Computed values

With PBEsol+D3(BJ), we obtain for C6H9BrN2S2 (C2/c, No. 15) a theoretical energy band gap of 2.30 eV.

With SevenNet-0 (machine-learned potential), we obtain for SnSi2O6 (C222, No. 21) (67% unlike-species pairs, P2 ordering) (remark: doubtful: a label or description may not fit the structure that was computed) an energy difference ΔE with respect to the C222 arrangement having 67% dissimilar-atom pairs of 17.35 meV atom⁻¹.